First-principles data

Ta₂Re₄W (C2/m, no. 12) was studied in DFT (r2SCAN), where its ρ_calc equals 19.46 g/cm3, its average nearest-neighbor distance ⟨d_NN⟩ equals 2.710 angstrom, its unit-cell edge length a equals 9.514 angstrom, its b-axis lattice constant equals 4.435 angstrom, its lattice parameter c equals 5.249 angstrom and its β angle of the conventional unit cell equals 96.01 deg.
ordered PbSe₀.₃₇₅Te₀.₅S₀.₁₂₅ (Pm, no. 6) was studied in DFT (r2SCAN), where its ρ_calc equals 7.860 g/cm3, its average nearest-neighbor distance ⟨d_NN⟩ equals 3.027 angstrom, its unit-cell edge length a equals 8.938 angstrom, its b-axis lattice constant equals 6.372 angstrom, its lattice parameter c equals 10.07 angstrom and its β angle of the conventional unit cell equals 116.2 deg.
PbHfO₃ (R-3c, no. 167) was studied in hybrid DFT (HSE06), where its ρ_calc equals 10.47 g/cm3, its average nearest-neighbor distance ⟨d_NN⟩ equals 2.175 angstrom, its unit-cell edge length a equals 5.804 angstrom, its lattice parameter c equals 14.15 angstrom and its mean interatomic distance between hafnium and its 6 nearest neighbouring atoms equals 2.075 angstrom.
Within DFT (r2SCAN), Ba₂ZrTaO₆ (Fm-3m, no. 225) is found to have a ρ_calc of 7.474 g/cm3, an average nearest-neighbor distance ⟨d_NN⟩ of 2.216 angstrom, a unit-cell edge length a of 8.297 angstrom, a mean interatomic distance between tantalum and its 6 nearest neighbouring atoms of 2.024 angstrom and a mean interatomic distance between zirconium and its 6 nearest neighbouring atoms of 2.125 angstrom.
Ba₂SrSnO (P4/mmm, no. 123) was studied in DFT (r2SCAN), where its ρ_calc equals 5.319 g/cm3, its average nearest-neighbor distance ⟨d_NN⟩ equals 2.895 angstrom, its lattice parameter c equals 5.264 angstrom and its mean interatomic distance between strontium and its 2 nearest neighbouring atoms equals 2.632 angstrom.
Au3Al3Se5S (Cm) was studied in hybrid DFT (HSE06), where its ρ_calc equals 6.795 g/cm3, its average nearest-neighbor distance ⟨d_NN⟩ equals 2.405 angstrom, its unit-cell edge length a equals 6.452 angstrom, its b-axis lattice constant equals 11.18 angstrom, its lattice parameter c equals 7.750 angstrom and its β angle of the conventional unit cell equals 106.2 deg.
Within DFT-PBEsol, InFe3Ir4O14 (R-3m) (remark: not the ground state) is found to have a ρ_calc of 9.107 g/cm3, an average nearest-neighbor distance ⟨d_NN⟩ of 1.989 angstrom, a unit-cell edge length a of 6.888 angstrom, a lattice parameter c of 16.98 angstrom, a mean interatomic distance between indium and its 8 nearest neighbouring atoms of 2.319 angstrom and a mean interatomic distance between iron and its 8 nearest neighbouring atoms of 2.237 angstrom.
Within DFT (r2SCAN), Ta₃Mn₃Co₃Al₂Ga (Imm2, no. 44) is found to have a ρ_calc of 10.89 g/cm3, an average nearest-neighbor distance ⟨d_NN⟩ of 2.547 angstrom, a unit-cell edge length a of 4.169 angstrom, a b-axis lattice constant of 12.51 angstrom, a lattice parameter c of 5.897 angstrom and a mean interatomic distance between gallium and its 8 nearest neighbouring atoms of 2.562 angstrom.
Within DFT (r2SCAN), Ta₂TiMo₅ (Fmmm, no. 69) is found to have a ρ_calc of 11.45 g/cm3, an average nearest-neighbor distance ⟨d_NN⟩ of 2.744 angstrom and a mean interatomic distance between titanium and its 8 nearest neighbouring atoms of 2.741 angstrom.
SrPb₂Sn₃Se₉ (C2, no. 5) was studied in DFT-PBEsol, where its ρ_calc equals 5.663 g/cm3, its average nearest-neighbor distance ⟨d_NN⟩ equals 2.787 angstrom, its unit-cell edge length a equals 12.32 angstrom, its b-axis lattice constant equals 10.10 angstrom, its lattice parameter c equals 7.798 angstrom and its β angle of the conventional unit cell equals 108.5 deg.
Within hybrid DFT (HSE06), ordered KSbS₀.₅Te₁.₅ (P1, no. 1) is found to have a ρ_calc of 3.927 g/cm3, an average nearest-neighbor distance ⟨d_NN⟩ of 2.814 angstrom, a unit-cell edge length a of 6.672 angstrom, a b-axis lattice constant of 7.055 angstrom, a lattice parameter c of 7.599 angstrom and a mean interatomic distance between tellurium and its 2 nearest neighbouring atoms of 2.929 angstrom.
Within DFT (r2SCAN), ordered Cs₀.₅Rb₀.₅SnBi (Cm, no. 8) is found to have a ρ_calc of 5.665 g/cm3, an average nearest-neighbor distance ⟨d_NN⟩ of 3.273 angstrom, a unit-cell edge length a of 29.14 angstrom, a b-axis lattice constant of 4.601 angstrom, a lattice parameter c of 7.935 angstrom and a β angle of the conventional unit cell of 105.7 deg.